DFT results

Calculations on an adsorbed copper cluster of 3 atoms on clean GaN(10$\bar{1}$0) (without surface reaction) with r²SCAN+rVV10 (remark: this method missed its lab check) yield an energy of the heaped or upright form less the flat-lying form of 1.10 eV.
Calculations on Al_6 on α-Al$_{2}$O$_{3}$(0001) with 15.3 μ-OH per nm² (hydroxylated surface) (without surface reaction) with HSE06+D3(BJ)//r²SCAN+rVV10 (remark: the same calculation in r2SCAN+rVV10 missed its lab check; rests on an intact structure that is metastable against reacting with the surface; the flat form isn't level) yield an energy of the heaped or upright form less the flat-lying form of -1.61 eV.